At the MS-B86bl level, O6 Ti2 W1 in C2, no. 5 (remark: doubtful: it includes the strain energy of another functional's geometry) shows a formation energy of -2.33 eV/atom. At the MS0 level, Ag1 Mg1 Sn2 Sr1 in I-4m2, no. 119 (remark: doubtful: it includes the strain energy of another functional's geometry) shows a formation energy of -0.49 eV/atom. At the AM05 level, yellow-phase rubidium lead triiodide (remark: doubtful: it includes the strain energy of another functional's geometry) shows a formation energy of -1.06 eV/atom. According to WC, CsNaCdO2 in C2/m (remark: doubtful: it includes the strain energy of another functional's geometry) has a formation energy of -1.27 eV/atom. At the PET-OMAD-S (machine-learned potential) level, C2 Si1 Ta1 in P6_3mc, no. 186 shows a formation energy of 0.08 eV/atom. According to r²SCAN+rVV10, Cr1 Hf5 in P4/mmm, no. 123 has a formation energy of 0.12 eV/atom. According to HSE06, Sc6BiSb3Te2 in C2 has a formation energy of -1.17 eV/atom. According to vdW-DF3-opt1, Cl1 I2 Sc1 in C2/m, no. 12 has a formation energy of -1.87 eV/atom. According to PBEsol, Pt5 Zr1 in Cmmm, no. 65 has a formation energy of -0.72 eV/atom. According to MACE-MPA-0 (machine-learned potential), Pt1 Se1 Te1 in Pmn2_1, no. 31 has a formation energy of -0.30 eV/atom. At the LDA level, ordered MgAl0.5Ga1.5O4 in R-3m, no. 166 (remark: doubtful: it includes the strain energy of another functional's geometry) shows a formation energy of -2.75 eV/atom. At the PBEsol level, Al1 Ga2 N3 Zr6 in C2/m, no. 12 shows a formation energy of -1.21 eV/atom. According to r²SCAN, Ag1 Li1 Sc2 Se3 Te1 in P1, no. 1 has a formation energy of -1.30 eV/atom. According to TPSS, HfTaNbC3 in P3m1 (remark: doubtful: it includes the strain energy of another functional's geometry) has a formation energy of -0.84 eV/atom. At the PET-OMAD-S (machine-learned potential) level, beryllium telluride in P4_2/mnm, no. 136 shows a formation energy of -0.29 eV/atom. At the vdW-DF level, KTaF6 in P42/mcm (remark: doubtful: it includes the strain energy of another functional's geometry) shows a formation energy of -3.56 eV/atom. At the HSE06 level, Cd1 Mg1 Se2 Te1 Zn1 in Cm, no. 8 shows a formation energy of -0.87 eV/atom. According to PBEsol+D3(BJ), BaGeSb in P-6m2 has a formation energy of -0.64 eV/atom. According to PET-OMat-S (machine-learned potential), Cu3 Ni1 Y4 in P4/mmm, no. 123 has a formation energy of -0.28 eV/atom. According to MACE-MPA-0 (machine-learned potential), Al1 C1 Sc2 Zr1 in P4/mmm, no. 123 has a formation energy of -0.59 eV/atom. According to r²SCAN+D4, zinc indate in R3m, no. 160 has a formation energy of -1.74 eV/atom. At the PBEsol level, Mg2 O1 Te3 Zn2 in Cm, no. 8 shows a formation energy of -0.81 eV/atom. According to vdW-DF-cx, Ge1 S4 Sr1 Zn1 in I-4, no. 82 has a formation energy of -1.18 eV/atom. At the r²SCAN level, Ge3C in R3m shows a formation energy of 0.56 eV/atom. According to HSE06+D3(BJ), Ge1 Lu1 Te3 in P-31m, no. 162 has a formation energy of -0.83 eV/atom. According to r²SCAN+D3(BJ)+SOC, Cu1 H1 Se1 in P-1, no. 2 (remark: doubtful: it includes the strain energy of another functional's geometry) has a formation energy of -0.03 eV/atom. According to optB88-vdW, Ag2 F1 O2 Rh1 in P-3m1, no. 164 has a formation energy of -0.83 eV/atom. At the MS-PBEl level, Ca1 O6 Pb2 Te1 in C2/m, no. 12 shows a formation energy of -1.49 eV/atom. According to PBEsol, Al1 Hg2 in P2_1/m, no. 11 has a formation energy of 0.05 eV/atom. At the PBEsol level, Al1 As7 Au3 In3 in R3m, no. 160 shows a formation energy of 0.02 eV/atom. According to RPA@r²SCAN, B2 Pb1 S3 Se1 in C2, no. 5 has a formation energy of -0.57 eV/atom. According to PBEsol, aluminum orthovanadate in Cmcm, no. 63 has a formation energy of -2.67 eV/atom.